Relaxed structures from a DFT study of these cases:
- the Si-H pair (Si on Mo's site and interstitial H) in Mo (Im-3m); 108-site supercell
- Si on Mo's site in Mo (Im-3m); 108-site supercell
- interstitial H in Mo (Im-3m); 108-site supercell

They can include metastable forms, forms that only their symmetry keeps from distorting, and reference structures, such as a clean host or a free molecule. Many lattices were held, and may come from another functional. Learned potentials proposed many of the starting structures, and made any amorphous part.

A supercell with Si in place of Mo and interstitial H (1 H, 107 Mo and 1 Si atoms), relaxed in r2SCAN:
109
Lattice="0 -9.4647 -9.4647 9.4647 -9.4647 0 -9.4647 -9.4647 0" pbc="T T T"
Mo -6.311 -18.927 -9.463
Mo 3.156 -18.927 -9.463
Mo -6.312 -15.772 -9.461
Mo -3.156 -15.773 -9.464
Mo 0.001 -15.773 -9.464
Mo 3.158 -15.772 -9.461
Si -1.577 -23.455 -7.975
Mo 1.543 -23.661 -7.888
Mo -4.736 -20.5 -7.887
Mo -1.577 -20.525 -7.892
Mo 1.582 -20.5 -7.887
Mo 4.732 -20.511 -7.888
Mo -7.888 -17.358 -7.888
Mo -4.733 -17.351 -7.886
Mo -1.577 -17.363 -7.886
Mo 1.578 -17.351 -7.886
Mo 4.733 -17.358 -7.888
Mo 7.887 -17.416 -7.906
Mo -4.747 -14.199 -7.886
Mo -1.577 -14.203 -7.886
Mo 1.593 -14.199 -7.886
Mo 4.767 -14.196 -7.888
Mo -1.577 -11.049 -7.889
Mo 1.578 -11.046 -7.888
H 7.887 -15.657 -7.215
Mo -3.159 -22.075 -6.309
Mo 0.004 -22.075 -6.309
Mo 3.151 -22.085 -6.311
Mo -6.309 -18.928 -6.312
Mo -3.155 -18.927 -6.311
Mo 0 -18.927 -6.311
Mo 3.155 -18.928 -6.312
Mo -6.312 -15.774 -6.308
Mo -3.155 -15.774 -6.309
Mo 0 -15.774 -6.309
Mo 3.157 -15.774 -6.308
Mo 6.284 -15.782 -6.291
Mo -3.155 -12.624 -6.31
Mo 0 -12.624 -6.31
Mo 3.159 -12.621 -6.311
Mo -3.159 -9.474 -6.308
Mo 0.004 -9.474 -6.308
Mo 0.026 -6.317 -6.291
Mo -1.577 -20.502 -4.732
Mo 1.574 -20.507 -4.736
Mo -4.735 -17.355 -4.727
Mo -1.577 -17.352 -4.732
Mo 1.58 -17.355 -4.727
Mo 4.734 -17.348 -4.734
Mo -7.885 -14.192 -4.728
Mo -4.733 -14.198 -4.73
Mo -1.577 -14.2 -4.717
Mo 1.578 -14.198 -4.73
Mo 4.73 -14.192 -4.728
Mo 7.887 -14.188 -4.746
Mo -4.738 -11.039 -4.729
Mo -1.577 -11.048 -4.734
Mo 1.583 -11.039 -4.729
Mo 4.736 -11.043 -4.736
Mo -1.577 -7.9 -4.719
Mo 1.576 -7.883 -4.734
Mo 0.001 -22.083 -3.157
Mo -3.152 -18.928 -3.157
Mo -0.003 -18.928 -3.157
Mo 3.152 -18.928 -3.154
Mo -6.308 -15.77 -3.153
Mo -3.153 -15.773 -3.151
Mo -0.001 -15.773 -3.151
Mo 3.153 -15.77 -3.153
Mo -6.31 -12.619 -3.155
Mo -3.155 -12.619 -3.156
Mo 0 -12.619 -3.156
Mo 3.155 -12.619 -3.155
Mo 6.309 -12.618 -3.157
Mo -3.155 -9.464 -3.156
Mo 0 -9.464 -3.156
Mo 3.158 -9.463 -3.154
Mo -3.156 -6.308 -3.153
Mo 0.001 -6.308 -3.153
Mo -1.577 -17.355 -1.575
Mo 1.572 -17.345 -1.573
Mo -4.732 -14.195 -1.576
Mo 1.577 -14.195 -1.576
Mo 4.731 -14.197 -1.577
Mo -7.883 -11.038 -1.584
Mo -4.733 -11.039 -1.579
Mo -1.577 -11.032 -1.587
Mo 1.578 -11.039 -1.579
Mo 4.728 -11.038 -1.584
Mo 7.887 -11.047 -1.579
Mo -4.738 -7.888 -1.58
Mo -1.577 -7.885 -1.577
Mo 1.583 -7.888 -1.58
Mo 4.738 -7.88 -1.573
Mo -1.577 -4.734 -1.589
Mo 1.579 -4.732 -1.577
Mo -1.577 -14.196 -1.543
Mo 0.001 -15.778 -0.001
Mo -6.308 -12.619 0
Mo -3.174 -12.591 -0.024
Mo 0.019 -12.591 -0.024
Mo 3.153 -12.619 0
Mo -9.46 -9.475 -0.009
Mo -3.156 -9.458 -0.003
Mo 0.002 -9.458 -0.003
Mo 6.305 -9.475 -0.009
Mo 6.308 -6.313 -0.001
Mo -3.156 -3.159 -0.001
Mo 0.001 -3.159 -0.001

A supercell with Si in place of Mo and interstitial H (1 H, 107 Mo and 1 Si atoms), relaxed in r2SCAN:
109
Lattice="0 -9.4647 -9.4647 9.4647 -9.4647 0 -9.4647 -9.4647 0" pbc="T T T"
Mo -6.309 -18.929 -9.463
Mo -3.155 -18.932 -9.462
Mo 0 -18.932 -9.462
Mo 3.155 -18.929 -9.463
Mo 7.887 -17.364 -7.955
Mo 1.552 -23.652 -7.892
Si -1.577 -23.621 -7.907
Mo -4.735 -20.503 -7.887
Mo -1.577 -20.544 -7.887
Mo 1.58 -20.503 -7.887
Mo 4.732 -20.507 -7.888
Mo -7.883 -17.354 -7.891
Mo -4.731 -17.351 -7.887
Mo -1.577 -17.367 -7.884
Mo 1.576 -17.351 -7.887
Mo 4.728 -17.354 -7.891
Mo -4.745 -14.196 -7.886
Mo -1.577 -14.201 -7.886
Mo 1.59 -14.196 -7.886
Mo 4.758 -14.188 -7.892
Mo -1.577 -11.039 -7.889
Mo 1.577 -11.043 -7.888
Mo 0.008 -22.073 -6.305
Mo 3.156 -22.082 -6.31
Mo -6.306 -18.927 -6.312
Mo -3.154 -18.929 -6.31
Mo -0.001 -18.929 -6.31
Mo 3.151 -18.927 -6.312
Mo 6.299 -18.938 -6.31
H 7.887 -16.562 -6.304
Mo -6.304 -15.772 -6.308
Mo -3.153 -15.774 -6.31
Mo -0.002 -15.774 -6.31
Mo 3.149 -15.772 -6.308
Mo -9.403 -15.743 -6.314
Mo 6.248 -15.743 -6.314
Mo -3.153 -12.62 -6.309
Mo -0.002 -12.62 -6.309
Mo 3.154 -12.617 -6.31
Mo 6.302 -12.608 -6.305
Mo 0.011 -9.473 -6.31
Mo 7.887 -14.184 -4.754
Mo -1.577 -20.506 -4.732
Mo 1.574 -20.507 -4.736
Mo -4.734 -17.354 -4.729
Mo -1.577 -17.352 -4.734
Mo 1.579 -17.354 -4.729
Mo 4.732 -17.348 -4.734
Mo -7.879 -14.189 -4.728
Mo -4.73 -14.196 -4.732
Mo -1.577 -14.2 -4.717
Mo 1.576 -14.196 -4.732
Mo 4.724 -14.189 -4.728
Mo -4.736 -11.038 -4.727
Mo -1.577 -11.049 -4.731
Mo 1.581 -11.038 -4.727
Mo 4.736 -11.043 -4.736
Mo -1.577 -7.921 -4.665
Mo 1.577 -7.883 -4.734
Mo -3.152 -18.93 -3.157
Mo -0.003 -18.93 -3.157
Mo -6.308 -15.771 -3.155
Mo -3.154 -15.775 -3.154
Mo -0.001 -15.775 -3.154
Mo 3.153 -15.771 -3.155
Mo 6.306 -15.773 -3.155
Mo -6.309 -12.619 -3.154
Mo -3.154 -12.621 -3.153
Mo -0.001 -12.621 -3.153
Mo 3.154 -12.619 -3.154
Mo 6.309 -12.62 -3.156
Mo -6.311 -9.464 -3.155
Mo 3.156 -9.464 -3.155
Mo 0.004 -6.308 -3.155
Mo 0.001 -3.155 -3.156
Mo -3.157 -9.473 -3.144
Mo 0.002 -9.473 -3.144
Mo -1.577 -17.355 -1.587
Mo 1.574 -17.348 -1.577
Mo -4.733 -14.197 -1.579
Mo 1.579 -14.197 -1.579
Mo 4.731 -14.197 -1.577
Mo -7.882 -11.041 -1.582
Mo -4.732 -11.046 -1.574
Mo -1.577 -11.043 -1.576
Mo 1.577 -11.046 -1.574
Mo 4.727 -11.041 -1.582
Mo 7.887 -11.046 -1.58
Mo -4.736 -7.891 -1.58
Mo -1.577 -7.891 -1.566
Mo 1.582 -7.891 -1.58
Mo 4.736 -7.884 -1.577
Mo -1.577 -4.736 -1.588
Mo 1.579 -4.733 -1.577
Mo -1.577 -14.199 -1.54
Mo 0.006 -15.778 -0.005
Mo -6.31 -12.618 -0.001
Mo -3.163 -12.613 -0.007
Mo 0.008 -12.613 -0.007
Mo 3.156 -12.618 -0.001
Mo -9.461 -9.472 -0.01
Mo 6.306 -9.472 -0.01
Mo -6.311 -6.309 0.001
Mo -3.155 -6.311 0.001
Mo 0 -6.311 0.001
Mo 3.156 -6.309 0.001
Mo 6.304 -6.314 -0.005
Mo -3.155 -3.158 0
Mo 0 -3.158 0

A supercell with Si in place of Mo and interstitial H (1 H, 107 Mo and 1 Si atoms), relaxed in r2SCAN:
109
Lattice="0 -9.4647 -9.4647 9.4647 -9.4647 0 -9.4647 -9.4647 0" pbc="T T T"
Mo -6.308 -18.929 -9.463
Mo -3.153 -18.931 -9.463
Mo 0 -18.933 -9.462
Mo 3.155 -18.93 -9.462
Mo -3.154 -15.775 -9.464
Mo 0.001 -15.774 -9.463
Mo 7.924 -17.316 -7.954
Mo 1.541 -23.66 -7.888
Si -1.578 -23.647 -7.889
Mo -4.735 -20.503 -7.888
Mo -1.579 -20.544 -7.886
Mo 1.577 -20.506 -7.887
Mo 4.724 -20.515 -7.891
Mo -7.878 -17.353 -7.888
Mo -4.729 -17.352 -7.887
Mo -1.577 -17.367 -7.884
Mo 1.577 -17.352 -7.886
Mo 4.721 -17.352 -7.898
Mo -4.748 -14.199 -7.887
Mo -1.578 -14.198 -7.887
Mo 1.59 -14.197 -7.887
Mo 4.758 -14.187 -7.892
Mo -1.577 -11.032 -7.891
Mo 1.577 -11.042 -7.889
Mo 0.003 -22.077 -6.304
Mo -6.309 -18.927 -6.312
Mo -3.155 -18.929 -6.31
Mo -0.003 -18.931 -6.31
Mo 3.146 -18.93 -6.313
H 7.109 -17.343 -6.313
Mo -9.45 -15.768 -6.308
Mo -6.312 -15.775 -6.31
Mo -3.155 -15.777 -6.31
Mo -0.002 -15.775 -6.31
Mo 3.151 -15.774 -6.31
Mo 6.273 -15.715 -6.308
Mo -6.314 -12.623 -6.31
Mo -3.158 -12.63 -6.31
Mo -0.003 -12.623 -6.309
Mo 3.154 -12.617 -6.31
Mo 6.3 -12.608 -6.303
Mo -3.19 -9.524 -6.308
Mo 0.011 -9.473 -6.311
Mo 7.888 -14.192 -4.765
Mo -1.578 -20.505 -4.732
Mo 1.573 -20.511 -4.736
Mo -4.733 -17.355 -4.729
Mo -1.577 -17.352 -4.735
Mo 1.582 -17.356 -4.73
Mo 4.726 -17.347 -4.725
Mo -7.886 -14.198 -4.73
Mo -4.734 -14.2 -4.732
Mo -1.579 -14.198 -4.718
Mo 1.576 -14.196 -4.732
Mo 4.724 -14.188 -4.728
Mo -4.744 -11.047 -4.725
Mo -1.576 -11.045 -4.728
Mo 1.582 -11.038 -4.727
Mo 4.735 -11.042 -4.736
Mo -1.541 -7.887 -4.667
Mo 1.582 -7.883 -4.735
Mo -3.152 -18.929 -3.157
Mo -0.001 -18.93 -3.158
Mo -6.308 -15.773 -3.154
Mo -3.154 -15.774 -3.154
Mo 0.001 -15.774 -3.155
Mo 3.155 -15.771 -3.154
Mo 6.309 -15.771 -3.154
Mo -6.312 -12.623 -3.153
Mo -3.155 -12.622 -3.153
Mo 0 -12.621 -3.152
Mo 3.153 -12.62 -3.153
Mo 6.31 -12.618 -3.157
Mo -6.31 -9.466 -3.155
Mo 3.156 -9.464 -3.155
Mo 0 -3.155 -3.156
Mo -3.154 -9.468 -3.15
Mo 0.006 -9.47 -3.145
Mo 0.008 -6.306 -3.148
Mo -1.575 -17.352 -1.591
Mo 1.577 -17.348 -1.577
Mo -4.733 -14.196 -1.579
Mo 1.581 -14.195 -1.58
Mo 4.732 -14.196 -1.577
Mo -7.882 -11.039 -1.582
Mo -4.729 -11.046 -1.574
Mo -1.577 -11.042 -1.576
Mo 1.576 -11.047 -1.573
Mo 4.729 -11.038 -1.582
Mo 7.887 -11.041 -1.58
Mo -4.733 -7.891 -1.578
Mo -1.575 -7.888 -1.567
Mo 1.584 -7.891 -1.578
Mo 4.739 -7.883 -1.578
Mo -1.577 -4.732 -1.591
Mo 1.579 -4.73 -1.576
Mo -1.577 -14.197 -1.541
Mo -3.16 -15.775 -0.008
Mo 0.011 -15.775 -0.012
Mo -3.161 -12.613 -0.004
Mo 0.004 -12.616 -0.004
Mo 3.152 -12.62 -0.001
Mo -9.458 -9.467 -0.009
Mo 6.31 -9.466 -0.004
Mo -6.31 -6.31 0
Mo 3.157 -6.309 0
Mo -3.155 -3.157 0
Mo -0.001 -3.155 0
Mo 3.154 -3.154 -0.001

A supercell with Si in place of Mo and interstitial H (1 H, 107 Mo and 1 Si atoms), relaxed in r2SCAN:
109
Lattice="0 -9.4647 -9.4647 9.4647 -9.4647 0 -9.4647 -9.4647 0" pbc="T T T"
Mo -6.309 -18.93 -9.461
Mo -3.155 -18.933 -9.462
Mo -0.003 -18.933 -9.463
Mo 3.147 -18.93 -9.463
Si -1.576 -23.658 -7.887
Mo 1.547 -23.659 -7.887
Mo -4.73 -20.506 -7.887
Mo -1.577 -20.546 -7.887
Mo 1.578 -20.505 -7.887
Mo 4.721 -20.517 -7.887
H 7.143 -18.883 -7.887
Mo -7.877 -17.352 -7.887
Mo -4.729 -17.353 -7.887
Mo -1.577 -17.371 -7.887
Mo 1.577 -17.354 -7.887
Mo 4.721 -17.341 -7.887
Mo 7.922 -17.231 -7.887
Mo -4.744 -14.201 -7.887
Mo -1.574 -14.207 -7.887
Mo 1.594 -14.2 -7.887
Mo 4.769 -14.193 -7.887
Mo -1.544 -11.09 -7.887
Mo 1.586 -11.042 -7.887
Mo 0.005 -22.081 -6.306
Mo -6.309 -18.93 -6.313
Mo -3.155 -18.933 -6.312
Mo -0.003 -18.933 -6.311
Mo 3.147 -18.93 -6.312
Mo -9.45 -15.767 -6.3
Mo -6.309 -15.774 -6.31
Mo -3.153 -15.776 -6.31
Mo 0.001 -15.777 -6.31
Mo 3.156 -15.775 -6.309
Mo 6.302 -15.773 -6.3
Mo -6.311 -12.62 -6.309
Mo -3.155 -12.623 -6.307
Mo 0.007 -12.628 -6.306
Mo 3.158 -12.62 -6.31
Mo 6.306 -12.616 -6.306
Mo -3.189 -9.463 -6.252
Mo 0.011 -9.461 -6.298
Mo 7.887 -14.195 -4.767
Mo -1.578 -20.506 -4.733
Mo 1.572 -20.511 -4.735
Mo -4.737 -17.356 -4.731
Mo -1.578 -17.353 -4.734
Mo 1.58 -17.357 -4.728
Mo 4.729 -17.344 -4.727
Mo -7.883 -14.195 -4.729
Mo -4.732 -14.198 -4.732
Mo -1.577 -14.199 -4.718
Mo 1.579 -14.197 -4.731
Mo 4.73 -14.196 -4.73
Mo -4.744 -11.042 -4.72
Mo -1.576 -11.045 -4.727
Mo 1.581 -11.039 -4.728
Mo 4.735 -11.046 -4.738
Mo -1.577 -7.884 -4.727
Mo 1.575 -7.882 -4.735
Mo -3.155 -18.93 -3.165
Mo -0.005 -18.93 -3.159
Mo -6.312 -15.771 -3.156
Mo -3.156 -15.775 -3.156
Mo -0.001 -15.774 -3.154
Mo 3.153 -15.771 -3.154
Mo -6.312 -12.624 -3.154
Mo -3.155 -12.62 -3.151
Mo 0 -12.62 -3.152
Mo 3.153 -12.624 -3.156
Mo 6.31 -12.62 -3.158
Mo -6.312 -9.465 -3.152
Mo -0.005 -9.465 -3.151
Mo 3.153 -9.465 -3.158
Mo -3.156 -6.31 -3.154
Mo -0.001 -6.31 -3.156
Mo 0 -3.156 -3.157
Mo -3.155 -9.465 -3.145
Mo -1.577 -17.349 -1.583
Mo 1.575 -17.347 -1.574
Mo -4.735 -14.196 -1.58
Mo 1.582 -14.195 -1.581
Mo 4.732 -14.198 -1.578
Mo -7.883 -11.039 -1.581
Mo -4.73 -11.046 -1.571
Mo -1.578 -11.041 -1.576
Mo 1.572 -11.046 -1.574
Mo 4.721 -11.042 -1.59
Mo 7.888 -11.045 -1.583
Mo -4.737 -7.892 -1.579
Mo -1.578 -7.888 -1.576
Mo 1.58 -7.892 -1.581
Mo 4.729 -7.88 -1.583
Mo -1.577 -4.734 -1.592
Mo 1.579 -4.733 -1.579
Mo -1.578 -14.195 -1.543
Mo 6.276 -9.463 -0.058
Mo 0.011 -18.926 -0.011
Mo -3.163 -15.773 -0.01
Mo 0.014 -15.767 -0.01
Mo -3.158 -12.616 -0.004
Mo 0.005 -12.616 -0.004
Mo 3.153 -12.62 -0.001
Mo -6.309 -6.31 0
Mo -3.153 -6.311 0.001
Mo 0.001 -6.312 0
Mo 3.156 -6.31 -0.001
Mo -3.155 -3.159 -0.003
Mo 0.007 -3.163 -0.003
Mo 3.158 -3.155 0.001
